DFT results

* MgCd4Se5 (I-4m2): MACE-MPA-0 (machine-learned potential) C44 20.19 GPa
* RbMnBr3 (P63/mmc), (10-10) surface, 6.6 Å film: PBE calculated electronic band gap 1.30 eV
* HfNbC2 (Pmmn), (010) surface, 4.6 Å film: WC (remark: doubtful: it includes the strain energy of another functional's geometry) surface formation energy 2.12 J m-2
* Al3NPAs (P3m1), P-site Te, 1 in every 4 substituted: PBE (remark: doubtful: it includes the strain energy of another functional's geometry) ΔE_sub 1.51 eV
* ordered InSe0.5S0.5 (P-3m1), nanosheet, 2-layer-thick film: LDA electron band mass 0.16 mₑ
* CoPt2NiSi2 (R3m), (11-20)-oriented surface, 7.7 Å thick film: PBE work function φ 5.00 eV
* Al3InGa2Se4S2 (Cm): PBE+D3(BJ) mean In–neighbor distance (4 nearest neighbors) 2.625 angstrom, mean Al–neighbor distance (4 nearest neighbors) 2.450 angstrom
* ordered ScIn0.5Al0.5O3 (R3): PBE formation energy per atom -2.86 eV/atom
* GaAl2BAs4 (Cm), neutral Al vacancy (site 1 of 2), 32-atom cell, from the pure elements: PET-OMat-S (machine-learned potential) ΔE_f 2.64 eV
* cuprite-type Ag2O, (111)-oriented surface, 13.6 Å thick film: HSE06+D3(BJ) calculated smallest direct gap 1.376 eV; vs expt.: bulk Ag2O (Pn-3m): band gap 1.4 eV (direct, approximate)
* 1T-Nb2CS2: MACE-MPA-0 (machine-learned potential) (remark: doubtful: it includes the strain energy of another functional's geometry) formation energy per atom -0.87 eV/atom
* Ta5NbC6 (Pmmm): PBE density of states within about 0.4 eV of the Fermi energy 0.313 states/eV per atom
* Mg2PBr (R3m), (11-20)-oriented surface, 12.7 Å thick film: HSE06@PBE calculated smallest direct gap 1.755 eV
* SiTe2 (I-42d), (110)-oriented surface, 6.7 Å thick film: PBE0@PBE VBM depth below vacuum 5.85 eV
* cubic CsPbBr3: HSE06 calculated electronic band gap 2.31 eV
* strontiofluorite (SrF2): PBE calculated smallest direct gap 7.132 eV
* CuNi3Al4 (Im-3m): LDA calculated electronic band gap 0.00 eV
* Ti3MoSi2C6 (C2), (100) surface, 4.8 Å film: r²SCAN calculated electronic band gap 0.00 eV
* GeBi2Te4 (R3m), nanosheet, 2-layer-thick film: LDA (remark: doubtful) work function φ 4.51 eV
* ordered SnS0.5SeTe0.5 (Pm): LDA calculated electronic band gap 0.00 eV
* zinc-blende InSb (F-43m), neutral In-on-Sb antisite, 32-atom cell, Sb-rich: PET-OMat-S+D3(BJ) (machine-learned potential) ΔE_f 1.35 eV
* ZrSnTe (P4/nmm): PBE density of states within about 0.4 eV of the Fermi energy 0.284 states/eV per atom
* ordered In0.5Ga0.5Se (P-3m1), nanosheet, 2-layer-thick film: PBEsol+D3(BJ) (remark: doubtful) conduction band minimum below the vacuum level 4.82 eV
* CuPt-ordered In2AsSb (R3m), Si substituting for Sb, 1 in 7: PET-MAD-S 1.6 (machine-learned potential) ΔE_sub 1.03 eV